First-principles data

Na6FeS4 (P63mc), Bi substituting for Fe, 1 in 4 by DFT (r2SCAN) (remark: doubtful: the run may have ended in a false, metastable or unconverged electronic or spin state) -> N(E) within ~0.4 eV of EF 0.206 states/eV per atom, spin polarization near EF -92.88 %
Rh3GeBi2 (Cmc2_1) by DFT (PBEsol) -> lowest q = 0 optical phonon frequency ν_opt (minus sign if imaginary) 60.43 1/cm